First-principles data

1. Ta<sub>2</sub>MnB<sub>2</sub> in P4/mbm: r²SCAN bulk modulus 257 GPa